Formula, Case, Functional, Remark, Electronic energy of the seventh transition state relative to the separated reactants (H transfer) [kJ/mol], Electronic energy of the seventh intermediate relative to the separated reactants (adduct) [kJ/mol], Electronic energy of the eighth transition state relative to the separated reactants (H transfer) [kJ/mol], Electronic energy of the eighth intermediate relative to the separated reactants (adduct) [kJ/mol], ΔE_el(separated reactants → product complex) [kJ/mol]
H₃PO₄-promoted aqueous-phase hydrolysis of the Si-N linkage in the Si(NH₂)₃-N(CH₃)SiH₃ cluster representing SiCN, "3 further explicit waters, etchant at 1 mol/L, associative path", ωB97M-V/SMD//B3LYP-D4, this method missed its lab check, -129.1, -142.1, -117.6, -130.4, -173.4